First-principles data

HSE03 predicts that the (100) surface of Cs2RhF4Cl2 [I4/mmm] (10.4 Å film) has a total magnetic moment per atom of 0.1 Bohr magnetons per atom.

HSE06 predicts that the (10-10) surface of Zr3Co2PdAl3 [P-62m] (12.0 Å film) (remark: doubtful: it includes the strain energy of another functional's geometry) has a surface energy of 2.3 J/m2.

TM gives CoRh$_3$Pt$_2$Al$_8$ [Cm, no. 8] a near-Fermi-level density of states (DOS, window half-width ≈ 0.4 eV) of 0.331 states/eV per atom.

PET-OMAD-S (machine-learned potential) gives a (100)-oriented surface of stannite Ag$_2$CdGeSe$_4$ (8.8 Å slab) a surface energy of 0.6 J/m2.

EAM (force field) predicts that the (001) surface of NiCu [C2/m] (8.5 Å film) has a surface energy of 1.7 J/m2.

HSE06 predicts that a (110)-oriented surface of Cs$_2$MnCl$_6$ [Fm$\bar{3}$m, no. 225] (10.7 Å slab) has a total magnetic moment per atom of 0.3 Bohr magnetons per atom.

LDA predicts that Ti$_5$Se$_4$ [I4/m, no. 87] has a near-Fermi-level density of states (DOS, window half-width ≈ 0.2 eV) of 0.759 states/eV per atom.

r2SCAN+rVV10 predicts that Pb at the Zn position (6-fold site) in Zn$_2$Mo$_3$O$_8$ [P6$_3$mc, no. 186] (site fraction 1/4) (remark: doubtful: this method may have relaxed the cell to another structure than the given one) has a substitution energy of 0.8 eV.

r2SCAN predicts that Ca$_4$ZnCu$_5$Al$_2$ [Amm2, no. 38] has an E$_{form}$ of -0.2 eV per atom.

PBEsol gives a (001)-oriented surface of MoInO$_4$ [P2$_1$/c, no. 14] (3.6 Å slab) a mean distance to the closest neighbouring atom of 1.892 Å, a geometric slab thickness excluding atomic radii of 2.896 Å and a minimum nearest-neighbour distance of 1.783 Å.

LDA predicts that Bi at the Sb position (site 2 of 4) in In$_3$Ga$_2$PSb$_4$ [R3m, no. 160] (site fraction 1/16) (remark: doubtful: it includes the strain energy of another functional's geometry) has a substitution energy of 0.3 eV.

SevenNet-l3i5 (machine-learned potential) gives Ba2SrLu4O9 [R32] an incompressibility of 109 GPa.

PBEsol predicts that a (010)-oriented surface of HfTiMo$_2$N$_4$ [C2/m, no. 12] (5.8 Å slab) has a surface energy of 2.3 J/m2.

PET-OMat-S (machine-learned potential) gives WMo [Amm2] an atomic volume of 16 A^3/atom.

BEEF-vdW gives Au at the Cd position in cadmium diphosphide [Pna2$_1$, no. 33] (site fraction 1/8) (remark: doubtful: it includes the strain energy of another functional's geometry) a substitution energy of 1.0 eV.

vdW-DF3-opt2 gives a (100)-oriented surface of ZrTaSi [P4/nmm, no. 129] (3.8 Å slab) an electron work function of 4.0 eV.

TM predicts that a (100)-oriented surface of BaCaCdAs$_2$ [Cmc2$_1$, no. 36] (8.8 Å slab) (remark: doubtful: it includes the strain energy of another functional's geometry) has a surface energy of 0.9 J/m2.

PBEsol predicts that Mn$_2$Pd$_4$InBi [C2/m, no. 12] has a near-Fermi-level density of states (DOS, window half-width ≈ 0.4 eV) of 0.469 states/eV per atom, a spin polarization ratio near the Fermi energy of -21.74 % and a maximum local spin moment of 4.025 Bohr magnetons.

PET-OMat-S (machine-learned potential) gives Zr2CoNi2PdGe3 [Amm2] a shear modulus (VRH average) of 51.30 GPa, a polycrystalline Young's modulus (Hill) of 138.3 GPa, a highest Γ-point phonon frequency of the simulation cell of 256.8 cm⁻¹, a ν$_{VRH}$ of 0.348, a longitudinal acoustic velocity (polycrystalline average) of 5.126 km/s and a polycrystalline shear wave velocity of 2.474 km/s.

r2SCAN+D3(BJ) predicts that a neutral At monovacancy in LaSAt [R$\bar{3}$m, no. 166] (24-atom simulation cell) has an average outward relaxation of the first-neighbor shell around the defect of 0.027 Å and a maximum displacement of a host atom from its unrelaxed position of 0.044 Å.

HSE06 predicts that Cd at the Ag position in Zr$_5$AgSn$_3$ [P6$_3$/mcm, no. 193] (site fraction 1/4) has a near-Fermi-level density of states (DOS, window half-width ≈ 0.4 eV) of 0.579 states/eV per atom.

PET-MAD-S 1.6 (machine-learned potential) gives C substituting for N in Ti3ZnN [Cmcm] (1 in 6) a substitution energy of 2.0 eV.

PBEsol predicts that S at the I position in NbSe$_2$IBr [P$\bar{1}$, no. 2] (site fraction 1/6) has a total spin magnetic moment of the cell of 1 Bohr magnetons and a maximum local spin moment of 0.502 Bohr magnetons.

PBEsol predicts that Mn at the Nb position in Hf$_2$Ta$_3$Nb$_2$C$_7$ [R$\bar{3}$m, no. 166] (with 16.7% manganese) has a near-Fermi-level density of states (DOS, window half-width ≈ 0.4 eV) of 0.308 states/eV per atom, a spin polarization ratio near the Fermi energy of 0.48 %, a total spin magnetic moment of the cell of 2.384 Bohr magnetons and a maximum local spin moment of 2.180 Bohr magnetons.

HSE06 predicts that a neutral N interstitial in BaPtPd$_2$ [C2/m, no. 12] (36-atom simulation cell) has a near-Fermi-level density of states (DOS, window half-width ≈ 0.4 eV) of 0.401 states/eV per atom.

HSE06 gives B$_4$AsP$_3$ [P$\bar{4}$3m, no. 215] a median optical transition energy E$_{med}$ of 7.108 eV and an energy of mixing ΔE$_{mix}$ (reference states: BP and BAs, both in space group F$\bar{4}$3m) of 12.73 meV/atom.

rVV10 gives a two-dimensional structure of InGa$_2$Te$_3$ [Cm, no. 8] (2 layers thick) a VBM depth below vacuum of 5.1 eV.

PBEsol predicts that Mo$_5$Ag [P2/m, no. 10] has a lowest optical phonon frequency at Γ (imaginary shown as negative) of 64.37 cm⁻¹.

M05-2X predicts that Cd at the In position in Y$_2$ScInN$_4$ [Pmm2, no. 25] (site fraction 1/4) (remark: doubtful: the k-mesh, or the interpolation on it, may be too coarse) has a calculated largest E$_g$ near the Fermi energy of 3.120 eV, a total spin magnetic moment of the cell of 0.000 Bohr magnetons and a maximum local spin moment of 0.000 Bohr magnetons.

PET-OMat-S (machine-learned potential) gives a neutral Ca-on-In antisite in CaInAlS4 [Cmcm] (28-atom cell, from the pure elements) (remark: doubtful) a formation energy of -1.6 eV.

As measured, undoped SiC (6H, P63mc) has a band gap of 3.0 eV (indirect). Hartree-Fock predicts that Nb substituting for Si (site 2 of 3) in 6H-SiC [P63mc] (1 in 24) (remark: doubtful: a hybrid seldom loses a moment, so this one has probably kept a false state from its start) has a calculated largest E$_g$ near the Fermi energy of 4.908 eV and a calculated electronic gap between occupied and empty levels of 0.000 eV.

r2SCAN predicts that Se substituting for As in In3Ga2P4As [I-4m2] (1 in 5) has a calculated largest E$_g$ near the Fermi energy of 1.001 eV and a calculated electronic gap between occupied and empty levels of 0.000 eV.